DFT results

When Al2PAs (space group P-4m2) is calculated with r2SCANh, the computed E$_{g}$ is 2.05 eV. We ran PBEsol on TiMoSi4 (space group C2/m) and found that its average volume per atom is 13.6 A^3/atom. We ran r²SCAN on Al4N2PSb (space group Cm) and found that its E$_{form}$ is -0.49 eV/atom. When Sr2As2O2Te3 (space group C2/m) is calculated with r2SCAN+D4 (remark: doubtful), the one-third of the trace of the high-frequency dielectric tensor is 16.27 and the n$_{∞}$ (orientational average) is 4.033.